We ran PBEsol (partly with r2SCAN force constants) + T-matrix and Boltzmann transport on an iron substitutional on gallium (Fe_Ga) in β-Ga2O3 [No. 12] (Ga(oct) site, charge state 0, spin S = 5/2, [defect] = 1 × 10²⁰ cm⁻³, directional average) (remark: the same calculation in r2SCAN missed its lab check; leaves out scattering by the defect's spin or reorientation; the change in the bonds probably reaches beyond the atoms calculated; probably a little high, from the phonon mesh) and found that its phonon thermal conductivity degradation (T = 300 K) is 0.83 % and its extra thermal resistivity at room temperature is 0.49 m K/kW.
When an O atom (bonded to 1 In and 2 Ga; 3.97 Å from the defect) at interstitial H (charge -1; as H on metal; nearest metals Zn at 1.7 Å, In at 1.9 Å, Zn at 2.6 Å, Zn at 3.4 Å and Ga at 3.4 Å) in amorphous InGaZnO4 is calculated with r2SCAN (remark: such values missed their lab check; a learned potential made the glass; usually not the lowest form at this charge), the ¹⁷O quadrupole coupling constant (C_Q) is 5.74 MHz and the EFG asymmetry parameter η is 0.36.
We ran r2SCAN with HSE06 band edges on a fluorine substitutional on arsenic (F_As) in cubic BAs (remark: such peaks were too low in GaN) and found that its luminescence peak if a centre of charge -1 captures a hole radiatively is 1.05 eV.
We ran harmonic transition-state theory on RPBE//rev-vdW-DF2 on the reaction hfac* + NH3* → Hhfac* + NH2* on Rh(111) (Hhfac: hexafluoroacetylacetone (enol), hfac: hexafluoroacetylacetonate) (remark: a lower minimum lies just before the saddle) and found that its common logarithm of the rate constant of the forward reaction in s⁻¹ per site, at 200 °C and unit coverages is 3.4, its common logarithm of the rate constant of the forward reaction in s⁻¹ per site, at 300 °C and unit coverages is 4.9 and its common logarithm of the rate constant of the forward reaction in s⁻¹ per site, at 400 °C and unit coverages is 6.0.
We ran r2SCAN on a magnesium substitutional on silicon (Mg_Si) in CoSi [No. 198] (remark: not checked against measurements) and found that its relative formation energy of Mg (most stable site = 0) under extreme Co-rich conditions, at which a native defect forms at no energy cost is 0.00 eV, its relative formation energy of Mg (most stable site = 0) under extreme Si-rich conditions, at which a native defect forms at no energy cost is 0.50 eV and its formation energy relative to the most stable Mg site, at the midpoint of the chemical potential range is 0.00 eV.
When an ordered monolayer of the thiol C10H5F17S (R-SH → RS* + H*, R = 1H,1H,2H,2H-perfluorodecyl, H* on a surface anion) on bare (-111) surface of the monoclinic polymorph of ZrO2 (areal density 3.38 nm⁻², 3-molecule supercell) is calculated with BEEF-vdW on rev-vdW-DF2 geometries (remark: not checked against measurements; protons moved, so the layer isn't quite the equation's product), the per-molecule reaction energy ΔEr (from the uncoated surface and gaseous reactant, ΔEr < 0 favorable) is -1.65 eV.
When the reaction HfCl4 → HfCl3* + Cl* at a full inhibitor layer of aniline (bound by aniline → C6H6N* + ½ H2; 3.9 per nm²), less one molecule per cell, on clean Cu(100) (1.01 nm² periodic slab model) is calculated with r2SCAN+rVV10, the reacting Hf···Cl separation at the transition state is 3.64 Å and the reacting Cl···Cu separation at the transition state is 2.61 Å.
When an In atom (neighbours O at 2.11, 2.11, 2.13, 2.21, 2.24 and 2.39 Å; nearest metal Ga at 2.87 Å; 4.83 Å from the defect) at an O vacancy (charge +1; the missing O was bonded to 2 In and 2 Ga; nearest metals In at 2.0 Å, In at 2.4 Å, Ga at 2.4 Å, Ga at 2.7 Å and Zn at 3.1 Å) in amorphous 2:3:1 indium-gallium-zinc oxide is calculated with HSE06 on r2SCAN geometries (remark: not checked against measurements; a learned potential made the glass; it may ionize in a larger cell; this method's Ga and In couplings were 30 to 70% too small in two measured radicals; the isotropic part lacks core polarization; this form is never the stable one in HSE06), the isotropic hyperfine constant A_iso of ¹¹⁵In is 93.0 MHz, the ¹¹⁵In HFCC (smallest-magnitude principal component) is 92.0 MHz, the A_mid(¹¹⁵In) (hyperfine principal value of intermediate magnitude) is 92.0 MHz and the ¹¹⁵In hyperfine interaction along the principal axis of strongest coupling is 95.0 MHz.
We ran transition-state theory on rev-vdW-DF2//r2SCAN+rVV10 on isopropoxodimethylaluminium adsorbed on amorphous Si3N4 film surface with NH2 and NH site densities of 4.3 and 4.3 nm⁻², respectively (1.16 nm² periodic slab model) (remark: not checked against measurements; one patch of a glass that a learned potential made; the slab has a lower form) and found that its Arrhenius E_des for intact molecular desorption at 250 °C is 1.65 eV, its log10 of the molecular desorption rate constant in s⁻¹ at 150 °C is 0.7, its log10 of the molecular desorption rate constant in s⁻¹ at 250 °C is 4.5, its log10 of the molecular desorption rate constant in s⁻¹ at 350 °C is 7.0 and its log10 of the molecular desorption rate constant in s⁻¹ at 450 °C is 8.8.
When NiHf2 [No. 140] (r2SCAN-relaxed structure) is calculated with r2SCAN+SOC + Boltzmann transport with a constant mean free path (remark: the same calculation in r2SCAN missed its lab check; a component's sign depends on the scattering that is assumed), the ordinary low-field Hall coefficient RH for B ∥ a at 295 K (negative for electrons) is -3.01 ×10⁻¹⁰ m³/C, the ordinary Hall resistivity per unit field ρH/B at 295 K for weak B along c (negative for electron-like conduction) is 16.1 ×10⁻¹⁰ m³/C and the directionally averaged low-field Hall coefficient R0 at T = 295 K is 3.37 ×10⁻¹⁰ m³/C.
We ran r2SCAN on an In atom (bonded to 5 O; 3.75 Å from the defect) at an O vacancy holding two H (charge +2; as one H on metal and a hydroxyl; the missing O was bonded to 1 In, 1 Ga and 1 Zn; nearest metals Zn at 1.7 Å, Ga at 2.0 Å, In at 2.8 Å, Zn at 3.3 Å and Zn at 3.3 Å) in amorphous 5:1:6 indium-gallium-zinc oxide (remark: not checked against measurements; a learned potential made the glass; without the cell's charged background, about 0.2 eV higher per unit of positive charge; with the core hole its sign may differ) and found that its initial-state In 1s binding energy relative to the average for indium in the defect-free film is -0.07 eV and its defect-induced initial-state shift in the In 1s binding energy of the same atom is -0.10 eV.
We ran harmonic transition-state theory on optB88-vdW//rev-vdW-DF2 on the elementary step AlFI* → AlF* + I* on the Al-terminated (110) surface of γ-TiAl (remark: the same calculation in rev-vdW-DF2 missed its lab check on barriers) and found that its log10 of the rate constant of the forward reaction in s⁻¹ at 200 °C is 9.7, its log10 of the rate constant of the forward reaction in s⁻¹ at 300 °C is 10.3, its log10 of the rate constant of the forward reaction in s⁻¹ at 400 °C is 10.7 and its log10(k_rev/s⁻¹) at 300 °C, per site at unit coverages is 11.9.